Calculated properties

[r2SCAN] hafnium zinc arsenide (Hf₆ZnAs₂) (P6̄2m): mean atoms-in-molecules (AIM) basin volume for Hf = 17.5 Å3, mean atoms-in-molecules (AIM) basin volume for Zn = 19.0 Å3, mean atoms-in-molecules (AIM) basin volume for As = 24.4 Å3